At the HSE06+D3 level, a free-standing 2D crystal of NbTeSeI2 (C2/m) (2-layer stack) shows an ionization energy of 5.34 eV.
According to DFT (r2SCAN), a (100)-oriented surface of TiMnO4 (I-4m2) (t_film = 3.7 Å) has an ionization energy of 7.02 eV.
According to TASK, a free-standing 2D crystal of TeS2 (C2) (2-layer stack) has an ionization energy of 5.77 eV.
At the N12-SX level, a (100)-oriented surface of HgZn2SSe2 (I-4m2) (t_film = 8.0 Å) shows an ionization energy of 5.72 eV.
At the HISS level, the (11-20) surface of Ga4BAs4Sb (R3m) (7.9 Å film) shows an ionization energy of 5.48 eV.
At the DFT (LDA) level, a (010)-oriented surface of KCaBrI2 (P2_1/m) (t_film = 6.9 Å) shows an ionization energy of 5.88 eV.
According to DFT (r2SCAN), an aluminum-on-molybdenum substitution in a sheet of MoTe2 (6.25% Al doping) has an ionization energy of 5.05 eV.
According to TASK, a (010) slab of SrWO4 (thickness ≈ 12 Å, indices referred to the ordered cell, Se substituted for the outermost O) has an ionization energy of 5.99 eV.
At the DFT (r2SCAN) level, the (11-20) surface of Cd3Hg2STe4 (R3m) (4.5 Å film) shows an ionization energy of 5.54 eV.
According to r2SCAN+D3(BJ), a free-standing 2D crystal of ordered HfS1.5Te0.5 (Pm) (1L nanosheet) has an ionization energy of 5.19 eV.
According to r2SCAN+rVV10, a free-standing 2D crystal of AgInP2Se6 (P-31c) (1L nanosheet) has an ionization energy of 5.64 eV.
At the WC level, a (10-10)-oriented surface of MgPb2Se3 (P-3m1) (t_film = 10.8 Å) shows an ionization energy of 4.39 eV.
At the SCAN+rVV10 level, a (110)-oriented surface of Mg2ZnS2Se (Cmc2_1) (t_film = 12.0 Å) shows an ionization energy of 6.68 eV.
According to DFT (PBEsol), a (101)-oriented surface of rutile MgF2 (P4_2/mnm) (t_film = 12.8 Å) has an ionization energy of 8.37 eV.
According to DFT (LDA), a free-standing 2D crystal of Pt3S2Te3Se (remark: doubtful) has an ionization energy of 5.18 eV.
According to DFT (LDA), a (11-20) film of KIrF6 (about 8 Å thick (on the ordered crystal's own axes), with Br for the outermost F) has an ionization energy of 6.06 eV.
According to HISS+SOC, the (010) surface of orthorhombic-I HfO2 (Pbca) (10.0 Å film) has an ionization energy of 8.80 eV.
At the DFT (PBEsol) level, a (100)-oriented surface of perovskite NaFeF3 (t_film = 8.5 Å) shows an ionization energy of 3.78 eV.
At the DFT (PBEsol) level, a (100)-oriented surface of RbAg2Cl3 (Immm) (t_film = 8.5 Å) shows an ionization energy of 5.26 eV.
At the DFT (PBEsol) level, a (100)-oriented surface of Li2AcBS4 (I-42m) (t_film = 9.5 Å) shows an ionization energy of 5.98 eV.
According to TASK, a (11-20)-oriented surface of ordered Ba0.5Sr0.5Au2 (P6/mmm) (t_film = 4.8 Å) has an ionization energy of 3.73 eV.
According to DFT (r2SCAN), the (110) surface of Cs2LiFeCl6 (Fm-3m) (10.6 Å film) (remark: not the ground state) has an ionization energy of 6.70 eV.
According to DFT (LDA), a free-standing 2D crystal of PtS2Cl2 (C2/m) (2-layer stack) has an ionization energy of 6.88 eV.
At the r2SCAN+D3(BJ) level, a free-standing 2D crystal of Sn3ZnO4 (Amm2) (2-layer stack) (remark: doubtful) shows an ionization energy of 4.40 eV.